First-principles data

gas-phase proton-transfer reaction ZrCl₄ + CH₃OH → Zr(CH₃O)Cl₃ + HCl by PW6B95-D3(BJ)//ωB97X-D3(BJ) (remark: the same calculation in ωB97M-V missed its lab check on activation energies) -> activation enthalpy at 298 K relative to the separated reactants on the singlet surface 3.2 kJ/mol
densified amorphous SiO₂ network, one H2 molecule, at the saddle point of the hop through one cell's limiting aperture, a ring window of 10 Si and 10 O atoms, centered 2.13 Å from the closest atom of the undeformed glass, nearest contact H–O 2.19 Å by r2SCAN+rVV10 (remark: the glass is a bond-switching model) -> harmonic wavenumber ν̃ of the highest-frequency guest mode in a rigid glass matrix 4470 1/cm, 2nd highest harmonic eigenfrequency of the guest with the glass immobilised 810 1/cm, rigid-host harmonic frequency ω of guest mode 3 (in descending order of frequency) 550 1/cm, harmonic wavenumber ν̃ of the 4th highest guest mode in a rigid glass matrix 430 1/cm, harmonic wavenumber ν̃ of the 5th highest guest mode in a rigid glass matrix 160 1/cm
[Ru(H₂O)₆]^3+ + CHN₄^- <=> [Ru(CH₂N₄)(OH)(H₂O)₄]^2+ + H₂O (aqueous), ligand, in any protonation state: tetrazolate by PBE0-D3(BJ)/SMD//B3LYP-D4 with 12 explicit outer waters (remark: the same calculation in ωB97M-V/SMD missed its lab check; the method's mean absolute error on like measurements is 2.2 log units) -> base-10 logarithm of the binding constant K at 25 °C 11.7
OH on Se's site in free-standing monolayer 1T-ZrSe2 by r2SCAN+rVV10 -> stable defect charge q (EF = midgap) 1 e